F_i in a-In-Zn-O (In:Zn = 2:1), charge -1, as a fluoride ion, with F bonded to Zn at 1.99 Å, Zn at 2.17 Å, In at 2.55 Å | DFT-r2SCAN (remark: a learned potential made the glass) | highest harmonic LVM wavenumber of the defect in a rigid host 368 cm^-1 | Bader charge of that F -0.81 e
anatase TiO2 (I4_1/amd), titanium-site potassium | DFT-HSE06 (remark: this charge state isn't settled) | nearest-neighbour K–O distance, charge state +3 2.49 Å | distance of the K atom from the lattice site, charge +3 1.30 Å | nearest-neighbour K–O distance, charge state +2 2.48 Å | distance of the K atom from the lattice site, charge +2 1.37 Å | nearest-neighbour K–O distance, charge state -1 2.35 Å | distance of the K atom from the lattice site, charge -1 1.06 Å